[GGA-PBE] vacancy-ordered double perovskite cesium hexachlorotungstate(IV): formation energy = -1.40 eV/atom; vs experiment: formation enthalpy = -1446 kJ/mol (298 K, combustion calorimetry)
[GGA-PBEsol] cubic Sr2CaMoO6 in Fm-3m: formation energy = -2.72 eV/atom
[GGA-PBEsol] TiHfCN in R3m: formation energy = -1.48 eV/atom
[AM05] rhombohedral nickel trialuminide in R-3m: formation energy = -0.22 eV/atom; vs experiment: NiAl3 (ε, Pnma): formation enthalpy = -150.7 kJ/mol
[PET-OMat-S (machine-learned potential)] ZnAg6Cl8 in Fm-3m: formation energy = -0.71 eV/atom
[GGA-PBEsol] O3-type sodium chromium disulfide: formation energy = -0.96 eV/atom
[GGA-PBEsol] YMgAl in P-62m: formation energy = -0.18 eV/atom
[SevenNet-0 (machine-learned potential)] Li7TiO6 in R3: formation energy = -2.07 eV/atom
[MACE-MPA-0 (machine-learned potential)] Co8GeSi7 in R3: formation energy = -0.56 eV/atom
[revTPSS] trigonal ZrTa5C6 in P-3m1 (remark: doubtful: it includes the strain energy of another functional's geometry): formation energy = -0.80 eV/atom
[MACE-MPA-0 (machine-learned potential)] tetragonal Pr2MgSnO6 in P4/mmm: formation energy = -2.70 eV/atom
[r2SCAN meta-GGA] monoclinic ordered CoNiSi0.5Ge1.5 in Pm: formation energy = -0.24 eV/atom